Compound & Space group & Case & Theory & Remark & Result & observed \\
\hline
ScPt2In & P4/mmm & (110) surface, 12.1 Å film & PBEsol & - & WF 4.31 eV & - \\
orthorhombic CuYO$_3$(100) surface & Pnma & slab thickness = 9.3 Å & r2SCAN & - & computed energy gap 0.47 eV & - \\
hexagonal NiLaSb & P6$_3$/mmc & substitutional silicon impurity at the antimony site (Si$_{Sb}$), 1-in-8 replacement & mBEEF & doubtful: it includes the strain energy of another functional's geometry & substitution energy E$_{sub}$ 0.92 eV & - \\
hexagonal ordered W$_{0.25}$Mo$_{0.75}$Ru$_3$ & P-6m2 & neutral molybdenum antisite on the ruthenium site (Mo$_{Ru}$) (next to 3 Mo, 8 Ru and 1 W), calculated in a cell of 48 atoms & PBEsol & - & density of states within about 0.4 eV of the Fermi energy 0.967 states/eV per atom & - \\
Sc2Co3Al & R-3m & neutral Co-on-Al antisite, 24-atom cell & r2SCAN & - & average outward relaxation of the first-neighbor shell around the defect -0.036 Å; max. displacement of host atoms 0.045 Å & - \\
kotulskite (PdTe) & P63/mmc & (11-20) surface, 8.3 Å film & vdW-DF3-opt1 & - & WF 4.99 eV & - \\
cubic CeCs$_2$I$_6$(111) surface & Fm-3m & slab thickness = 6.8 Å & SevenNet-0 (machine-learned potential) & - & E$_{surf}$ 0.01 J/m² & - \\
Ag2Cu3Al5 & Cm & - & r2SCAN & - & enthalpy of formation -0.12 eV per atom & - \\
trigonal SnIrCa & P31m & - & AM05 & - & density of states within about 0.4 eV of the Fermi energy 0.495 states/eV per atom & - \\
AlB2-type HfB$_2$ & P6/mmm & - & r2SCAN & - & lattice parameter a 3.137 Å; lattice constant c 3.479 Å & a = 3.14, c = 3.47 Å (C32) \\
TiRhCu2 & I4/mmm & - & PBEsol & without LO-TO splitting & highest phonon wavenumber at q = 0 (without LO–TO splitting) 262 cm^-1 & - \\
HfRhAs & Pnma & (001) surface, 11.3 Å film & AM05 & - & WF 3.64 eV & - \\
Hf2NbS3Te3 & P3m1 & Ta substituting for Nb, 1 in 4 & r2SCAN+D3(BJ) & - & substitution energy E$_{sub}$ 0.15 eV & - \\
ZrAuGa & F-43m & (110) surface, 17.6 Å film & PBEsol & - & E$_{surf}$ 1.93 J/m² & - \\
cubic NiCoAs(110) surface & F-43m & slab thickness = 9.5 Å & WC & doubtful: it includes the strain energy of another functional's geometry & E$_{surf}$ 1.67 J/m² & - \\
monoclinic Cd$_5$PbS$_3$Se$_3$ & Cm & neutral interstitial selenium (Se$_{i}$), relative to the pure elements, supercell of 36 atoms & r2SCAN+rVV10 & - & energy of formation 0.74 eV & - \\